DFT results

When AuCuHgGeS4 (space group I-4) is calculated with PET-OMAD-S (machine-learned potential), the volume is 20.7 A^3/atom. We ran DFT-r2SCAN on Bi3Au4Sr4Sb (space group P-43m) and found that its maximum phonon frequency at Γ (simulation cell) is 141.1 cm⁻¹ and its ΔH_mix relative to SrAuBi (F-43m) and SrAuSb (F-43m) is 1.314 meV/atom. We ran r2SCANh on CsRb2Na3Bi2 (space group R-3m) and found that its computed minimum direct band gap is 0.818 eV. We ran DFT-HSE06 on AgBa2O2F (space group R-3m) and found that its computed minimum direct band gap is 4.153 eV. We ran PET-OMat-S (machine-learned potential) on CoAu (space group P4/nmm) and found that its heat of formation is 0.12 eV per atom. We ran LDA (VWN) on CuYGe (space group P6_3mc) (on the lattice of YAuGe) and found that its density of states within about 0.2 eV of the Fermi energy is 0.167 states/eV per atom. We ran rev-vdW-DF2 on BiSc2S4 (space group C2/m) and found that its density of states within about 0.2 eV of the Fermi energy is 0.277 states/eV per atom. When GaV4GeC2 (space group P-6m2) is calculated with DFT-PBEsol (remark: without LO-TO splitting), the highest optical phonon frequency at Γ is 711 cm⁻¹.